| compound | case | method | local moment μ_H (within atomic spheres, t = 2.03 fs) [μ_B] | local moment μ_H (within atomic spheres, t = 4.58 fs) [μ_B] | local moment μ_H (within atomic spheres, t = 8.29 fs) [μ_B] | local moment μ_H (within atomic spheres, t = 13.4 fs) [μ_B] |
|---|---|---|---|---|---|---|
| HCl-modified H-Si(110) (originally one H on each top Si, 2.4 HCl/nm² added) | recoil ejection of H from the surface, single recoil event of 4.033 eV, outermost H knocked outward at 0° to the surface normal, 1 H-Si bond to the substrate, 1.25 nm² supercell at 0 K | r2SCAN molecular dynamics | 0.00 | 0.00 | 0.31 | 0.35 |